Formula & Space group & System & Theory & Remark & Result \\
\hline
Cu$_{2}$Zn intermetallic & P$\bar{3}$m1 & - & rev-vdW-DF2 & - & formation energy from the elements -0.03 eV atom⁻¹ \\
D03 Ta$_{3}$W & Fm$\bar{3}$m & - & PBEsol & - & cell volume per atom 17.0 Å³/atom \\
AlSi28C3 & I-43m & - & r2SCAN & - & density 2.44 g/cc; energy above the convex hull of competing phases 205 meV atom⁻¹; crystal binding energy relative to isolated atoms 4.76 eV atom⁻¹; N(E$_{F}$) 0.14 per eV per atom \\
lanthanum gallium oxide (La$_{3}$Ga$_{5}$O$_{12}$) & Ia$\bar{3}$d & (110) surface & r2SCAN & - & ionization energy 6.24 eV \\
La$_{3}$CO$_{2}$ & Immm & - & r2SCAN & - & calculated energy gap 0.00 eV \\
ZnGa2S4 & P-42m & - & r2SCAN+rVV10 & - & shear modulus of elasticity 35 GPa; Young's modulus of elasticity 89 GPa \\
samarium gallium oxide (Sm$_{3}$GaO$_{6}$) & Cmc2$_{1}$ & (110) surface & r2SCAN+rVV10 & 4f levels left out & electron affinity at the semilocal level 1.15 eV; semilocal ionisation potential IP = E$_{vac}$ − E$_{V}$ 5.41 eV \\
lithium magnesium silicide (Li$_{2}$Mg$_{3}$Si$_{2}$) & R$\bar{3}$m & - & r2SCAN+rVV10 & - & calculated energy gap 0.00 eV \\
lithium cadmium tin sulfide (Li$_{2}$CdSnS$_{4}$) & Pmn2$_{1}$ & (110) surface & r2SCAN+rVV10 & - & surface energy per unit area 0.44 J/m2 \\
Cs$_{3}$Cu$_{4}$Hg(SO$_{4}$)$_{8}$ & P1 & - & r2SCAN+U & - & cell volume per atom 14.7 Å³/atom \\
BaMg$_{6}$O(PO$_{4}$)$_{4}$ & R$\bar{3}$m & - & TASK & - & calculated energy gap 6.05 eV \\
barium copper arsenide (BaCu$_{4}$As$_{2}$) & R$\bar{3}$m & - & r2SCAN & - & density 7.18 g/cc; energy above the convex hull of competing phases 47 meV atom⁻¹; crystal binding energy relative to isolated atoms 3.73 eV atom⁻¹; N(E$_{F}$) 0.22 per eV per atom \\
Ca3C3Cl2 & Cmcm & (130) surface & r2SCAN & - & ionization energy 3.30 eV \\
Ag2ZnSiSe3S & Cm & - & r2SCAN & - & shear modulus of elasticity 19 GPa; Young's modulus of elasticity 50 GPa \\
Mg4ZnO5 & C2/m & - & r2SCAN, averaged at 300 K, over all directions & - & direction-averaged hole mass 1.80 m_0 \\
Ti2V2C3 & C2/m & - & r2SCAN & - & cell volume per atom 10.8 Å³/atom \\
ErIrSi & Pnma & - & r2SCAN & - & density 12.30 g/cc; energy above the convex hull of competing phases -39 meV atom⁻¹; N(E$_{F}$) 0.31 per eV per atom \\
BaGa2SiS6 & P1 & - & r2SCAN & - & shear modulus of elasticity 20 GPa; Young's modulus of elasticity 51 GPa \\
In$_{3}$PTe$_{3}$ & Cm & - & r2SCAN & - & density 5.40 g/cc; energy above the convex hull of competing phases 23 meV atom⁻¹; crystal binding energy relative to isolated atoms 2.90 eV atom⁻¹ \\
NdMg$_{12}$ intermetallic & I4/mmm & (111) surface & r2SCAN & - & surface energy per unit area 0.85 J/m2 \\
Hf3BeN & Cmcm & (023) surface & r2SCAN & - & surface energy per unit area 2.21 J/m2 \\
La$_{4}$ON$_{3}$ & Cmmm & - & r2SCAN & - & magnetic moment per atom 0.00 μ_B/atom \\
La4Sc4BO11 & C2/m & - & r2SCAN & - & magnetic moment per atom 0.00 μ_B/atom \\
lithium gold tantalum oxide (Li$_{18}$AuTa$_{17}$O$_{36}$) & P3m1 & - & r2SCAN & - & formation energy from the elements -2.50 eV atom⁻¹ \\